BEEF-vdW predicts that AgMo6 (Fmmm, #69) has a calculated bandgap energy of 0.0 eV.
r2SCAN meta-GGA gives ZnMg5Ge3O12 (P1, #1) a static dielectric constant κ of 6.
rev-vdW-DF2 gives a neutral C vacancy (next to 3 Al and 3 Ta) in Ta2Al4C5 (C2/m, #12) (relative to the pure elements, supercell of 33 atoms) (remark: doubtful: it includes the strain energy of another functional's geometry) an E_f of 1.4 eV.
r2SCAN meta-GGA predicts that Ba substituting for K in KAuCdSe2 (P-1) (1 in 6) (remark: doubtful: it includes the strain energy of another functional's geometry) has a substitution energy E_sub of -0.5 eV.